Simulation summary

r2SCAN run on cubic F₆KMoNi [F4̄3m] finished: largest atomic magnetic moment = 1.74 μB, magnetisation μ0M = 0.44 T, energy of the lowest non-ferromagnetic order relative to the ferromagnetic state = 12 meV per magnetic atom
r2SCAN run on tetragonal CrF₆LiV [P4₂nm] finished: total magnetic moment per atom = 0.67 μB per atom
r2SCAN run on rhombohedral LuO₉P₃ [R32] finished: total magnetic moment per atom = 0.00 μB per atom
r²SCAN+U run on orthorhombic KNiO₅Sm₂ [Pnma] (remark: 4f moments left out; the magnetic order is undecided) finished: total magnetic moment per atom = 0.11 μB per atom
r²SCAN+rVV10 run on orthorhombic Se₅SnY₂ [Pbam] finished: V/N = 23.8 Å^3/atom
r²SCAN+U run on orthorhombic BaFe₂O₄ [Ama2] finished: largest atomic magnetic moment = 3.66 μB, magnetisation μ0M = 0.00 T, energy of the lowest non-ferromagnetic order relative to the ferromagnetic state = -321 meV per magnetic atom; vs observed: BaFe2O4 (Cmc21): ordered moment = 4.58 μB (for Fe)
r2SCAN run on monoclinic CuO₃V [P2₁/m] finished: total magnetic moment per atom = 0.00 μB per atom
an optimally tuned hybrid (PBE-based, with a spin-orbit correction) run on monoclinic LiSe₄SiY [P2₁] finished: calculated optimally tuned hybrid-functional separation between the lowest direct gap and the fundamental gap = 0.21 eV